Calculated properties

Calculations on an O atom (bonded to 3 In and 1 Ga; to 2 In and 1 Ga without the defect; 2.40 Å from the defect) at interstitial H (charge -1; as H on metal; nearest metals Ga at 1.8 Å, In at 2.0 Å, In at 2.1 Å, Ga at 3.0 Å and Ga at 3.6 Å) in a-In-Ga-O (cation ratio In:Ga = 1:2) with LAK on r²SCAN geometries (remark: such values missed their lab check; a learned potential made the glass; usually not the lowest form at this charge) yield an electric quadrupole coupling constant C_Q of the O-17 nucleus of 2.43 MHz.

With r²SCAN ΔSCF on r²SCAN+rVV10 geometries, we obtain for a surface Ga atom (bonded to 4 O, and to F of the adsorbate; 1.8 Å below the adsorbate-free surface's top heavy atom) beside intact adsorbed MoF6 on hydroxylated (010) surface of β-Ga2O3 with OH densities of 5.8 nm⁻² (terminal) and 5.8 nm⁻² (bridging) (coverage 0.73 per nm²) (remark: its lab check passed, but had no case like this; its calibration, in a metal, may not carry over; at best metastable, as a reacted form is lower; a bond of the surface opens) a Ga 2p3/2 binding energy (referenced to the vacuum level of the adsorbate-free surface, calibrated to one measured line) of 1122.97 eV.

With r²SCAN, we obtain for an H atom (neighbours In at 1.79 Å (which has 5 O), Ga at 1.91 Å (4 O); nearest O at 2.29 and 2.39 Å) at interstitial H (charge -1; as H on metal; nearest metals In at 1.8 Å, Ga at 1.9 Å, Ga at 2.3 Å, In at 2.6 Å and Ga at 3.7 Å) in amorphous mixed oxide of indium, gallium and zinc in the atomic proportions 3:2:1 (remark: such values missed their lab check, which had only other elements; a learned potential made the glass; usually not the lowest form at this charge; includes a lasting rearrangement of the glass) a ²H quadrupole coupling constant C_Q of 0.045 MHz and a η_Q of 0.48.

Calculations on amorphous indium hafnium zinc oxide (In:Hf:Zn = 3:1:2 in atomic ratio) with interstitial hydrogen (145-atom sample no. 4) with HSE06 (remark: a learned potential made the glass; not checked against measurements; the RPA puts such levels lower in energy) yield a charge transition level ε(+1/-1) below the CBM using the lowest-energy site of each charge state (-1 state restricted to the hydride) of -0.51 eV and an E_CBM − ε(+1/-1), each charge state in its own ground-state site of -0.38 eV.

With r²SCAN+rVV10, we obtain for Cp2Mg/Al(111), bare surface (coverage 0.91 per nm², intact) a shortest adsorbate-surface C(ads)···Al(surf) contact (non-bonded) of 3.34 angstrom and a largest change in Mg-C bond length on adsorption of 0.016 angstrom.

Calculations on Ge–O bond breaking by HF(aq) in the oxide of SiGe modeled as a GeF3-OSiH3 cluster (3 further explicit waters, etchant at 1 mol/L, associative path) with ωB97M-V/SMD//B3LYP-D4 (remark: this method missed its lab check) yield a free-energy difference at 25 °C (first intermediate, an adduct, minus separated reactants) of -26.3 kJ mol⁻¹ and a free energy of the Ge–O bond-forming/H-transfer transition state TS2 at 25 °C relative to the reactants at infinite separation of -17.1 kJ mol⁻¹.

With r²SCAN+rVV10, we obtain for trimethylsilane adsorbed on the bare Ta(110) surface (coverage 0.81 per nm², intact) (remark: at best metastable, as a reacted form is lower in r2SCAN+rVV10) a net Bader charge of the adsorbate of -0.06 e and a ΔΦ of -0.83 eV.

With LAK on r²SCAN geometries, we obtain for an O atom (bonded to 1 In and 3 Zn at 1.89 to 2.11 Å) in a-In-Zn-O (cation ratio In:Zn = 1:3) (defect-free, quenched sample 6) (remark: such values missed their lab check; a learned potential made the glass; the sign means little, as η is near 1) an electric quadrupole coupling constant C_Q of the O-17 nucleus of -2.01 MHz.

With PBEsol, we obtain for interstitial B at the metastable form of the coincidence interface of RuAl(110) with O-terminated α-quartz SiO2(0001) (one solute atom per 1.26 nm², matched at 10:6 surface cells, rotated by 0°, SiO2 strained by 1.1% and -1%) (remark: not checked against measurements; an idealized interface, with no sites tried inside the SiO2; the partner has distorted; the clean interface may be only metastable; it's nearly two separate defects in one place; may depend strongly on the coverage; the interface was relaxed in a higher electronic state) an E_seg at the most stable site, relative to a bulk RuAl interstitial site (negative = bound) of -2.36 eV.

Calculations on the second transition state in the aqueous oxidation of the Ge-Ge bond of Ge(OGeH3)3-GeH3 (a cluster model of germanium under its native oxide) by HO2⁻ (3 further explicit waters, etchant at 1 mol/L, multistep oxidation; at this point: Ge-O forms, Ge-Ge breaks and O-O breaks) with ωB97M-V/SMD//B3LYP-D4 (remark: probably too high, as this functional overestimates saddles with a long O-O bond) yield a Wiberg index of the scissile Ge–Ge bond to the leaving group of 0.58, a partial charge on the central Ge from IAO population analysis of 1.39 e and a net atomic charge of the leaving Ge from IAO population analysis of 0.34 e.

With PBEsol ΔSCF on r²SCAN+rVV10 geometries, we obtain for a surface Al atom (bonded to 3 O, and to C and Co of the adsorbate; 0.5 Å above the adsorbate-free surface's top heavy atom) beside intact adsorbed dicobalt hexacarbonyl tert-butylacetylene on clean (0001)-oriented α-Al2O3 surface (coverage 0.73 per nm²) (remark: its lab check passed, but had no case like this; its calibration, in a metal, may not carry over; a bond of the surface opens) an Al 2p3/2 binding energy (referenced to the vacuum level of the adsorbate-free surface, calibrated to one measured line) of 79.08 eV.

With PBEsol on r²SCAN geometries, we obtain for Ta on Al's site in AuAl2 (Fm-3m) (rich limits set by the pure elements or spontaneous vacancies, ignoring other compounds) (remark: not checked against measurements) a Ta impurity formation energy in the Au-rich limit, referenced to bulk Ta of 1.31 eV and a Ta impurity formation energy in the Al-rich limit, referenced to bulk Ta of 1.99 eV.

With transition-state theory with Eckart tunneling on CCSD(T)//ωB97X-D3(BJ), we obtain for the gas-phase formation of MoClF3 and HCl from MoCl2F2 and HF by protonolysis (remark: the same calculation in ωB97M-V missed its lab check on rates; its basis overbinds saddles with such heavy atoms, so the barrier is probably too low) a log₁₀[k_∞(100 °C)/(cm³ molec⁻¹ s⁻¹)] of -19.7, a log₁₀[k_∞(200 °C)/(cm³ molec⁻¹ s⁻¹)] of -18.3, a log₁₀[k_∞(300 °C)/(cm³ molec⁻¹ s⁻¹)] of -17.3 and a log₁₀[k_∞(400 °C)/(cm³ molec⁻¹ s⁻¹)] of -16.7.

Calculations on a near-interface H-decorated C_Si defect in the polar-face SiO2/4H-SiC stack (1.4 Å into the 4H-SiC from interface 2, the C face, (000-1), of 4H-SiC against SiO2) with r²SCAN (remark: one site in one model; the same calculation in HSE06 missed its lab check) yield an E(+1/0) − E_V in terms of the 4H-SiC valence band edge of 1.23 eV and an E(0/-1) − E_V in terms of the 4H-SiC valence band edge of 2.32 eV.

With r²SCAN, we obtain for a Ga atom (bonded to 5 O; 2.73 Å from the defect) at interstitial H (charge -1; as a hydroxyl; nearest metals Ga at 2.3 Å, Ga at 2.7 Å, Ga at 2.7 Å, Ga at 2.7 Å and In at 2.8 Å) in a-In-Ga-O (cation ratio In:Ga = 1:5) (remark: not checked against measurements; a learned potential made the glass; metals trap two of the electrons, and in HSE06 such forms are almost never as stable as charge +1; includes a lasting rearrangement of the glass; without the cell's charged background, about 0.2 eV higher per unit of positive charge; with the core hole its sign may differ) an initial-state Ga 1s binding energy relative to the average for gallium in the defect-free film of 0.04 eV and an initial-state gallium 1s core-electron binding energy minus that of the same atom without the defect of 0.07 eV.

With LC-ωPBE-D3(BJ)/SMD//B3LYP-D4 with no outer waters, we obtain for the aqueous conversion of [Ce(C2O4)2(H2O)5] (capped square antiprismatic, singlet, ligand bound by 4 carboxyl O) to [Ce(C2O4)2(H2O)3] (capped trigonal prismatic, singlet, ligand bound by 4 carboxyl O) (balanced by liquid water; ligand, in any protonation state: oxalate) (remark: not checked against measurements) a standard Gibbs free energy change at 25 °C of -13.0 kJ mol⁻¹.